{"compound": "Mg₁₄ZnNiO₁₆", "space_group": "Pmmm, No. 47", "method": "r2SCAN+U", "bulk modulus [GPa]": 171}
{"compound": "Zr₂V₃Ir", "space_group": "R-3m, No. 166", "method": "r²SCAN", "bulk modulus [GPa]": 187}
{"compound": "Li₂Cr₂O₇·2H₂O", "space_group": "C2/c, No. 15", "method": "r²SCAN", "bulk modulus [GPa]": 31}
{"compound": "elemental cerium", "space_group": "Cmcm, No. 63", "method": "r²SCAN", "bulk modulus [GPa]": 46, "expt.": "Ce (γ, Fm-3m): bulk modulus 21 GPa"}